Crystal & Case & Functional & Remark & Log10 of the rate of crossing the barrier in s⁻¹ (from the gas at 1 Torr, per free site, 100 °C) & Log10 of the rate of crossing the barrier in s⁻¹ (from the gas at 1 Torr, per free site, 200 °C) & Log10 of the rate of crossing the barrier in s⁻¹ (from the gas at 1 Torr, per free site, 300 °C) & Log10 of the rate of crossing the barrier in s⁻¹ (from the gas at 1 Torr, per free site, 400 °C) \\
\hline
α-cristobalite SiO2(101) with 4.9 single silanols per nm² & reaction O-AlMeCl* + H → O-AlCl* + CH4 (ligand's removal by a hydrogen atom; following O-H* + AlMe2Cl → O-AlMeCl* + CH4; the grafted Al is bonded to one O and one OH of the surface), 1.63 nm² cell & transition-state theory on r²SCAN+rVV10 & not checked against measurements & -6.3 & -3.9 & -2.3 & -1.2 \\